We ran PBEsol on LaInS2 (space group R-3m) and found that its heat of formation is -1.42 eV per atom. We ran evGW@r2SCAN on lead tetrachloride (space group C2/c) and found that its theoretical band gap is 4.67 eV.